Computed values

According to HSE06, a C₃≡Si• centre near the nitrided SiO$_2$/4H-SiC interfaces on the polar faces (0.7 Å into the 4H-SiC from interface 1, the Si face, (0001), of 4H-SiC against nitrided SiO2, total charge +1, reaction: Si-H + H on an anion → bare Si + H2) (remark: one path at one site in one model; this method missed its lab check) has an energy of the initial state relative to the neutral dangling bond alone, H2 in the gas and a hole at the valence edge of 4H-SiC of -2.75 eV, an energy of the transition state relative to the neutral dangling bond alone, H2 in the gas and a hole at the valence edge of 4H-SiC of -1.59 eV and an energy of the final state relative to the neutral dangling bond alone, H2 in the gas and a hole at the valence edge of 4H-SiC of -1.68 eV.